r2SCAN+rVV10 run on a free-standing (001) film of 6 cation layers cut from monoclinic (P21/c) HfO2, 2×1 cell, bare, doped with 2 Al for Hf and 1 O vacancy per 53 Å² cell, dopants in the second cation layer (remark: not checked against measurements) finished: mean Al ECoN = 4.1, shortest Al–V_O distance = 3.59 angstrom